Computed values

PET-OMat-S (machine-learned potential) gives Al<sub>4</sub>Sn [R-3m] a lowest Γ-point phonon frequency excluding acoustic modes (imaginary reported as negative) of 45.87 cm⁻¹. DFT-PBE predicts that Tl<sub>3</sub>AsSe<sub>3</sub> [R3m] (+2% isotropic strain within the (10-10) plane) has a lowest Γ-point phonon frequency excluding acoustic modes (imaginary reported as negative) of 18.11 cm⁻¹.